DFT results

rhombohedral NaScS2 [R3m] by PET-OMat-S (machine-learned potential) -> elastic constant C44 13.68 GPa, Poisson's ratio (Hill average) 0.290, longitudinal speed of sound in a polycrystal 5.665 km/s, transverse speed of sound in a polycrystal 3.083 km/s, elastic Debye temperature 372.6 K